DFT (PBE) run on Ge₃Si₃N₈ (C2, no. 5) (remark: doubtful: it includes the strain energy of another functional's geometry) finished: formation enthalpy = -0.46 eV atom⁻¹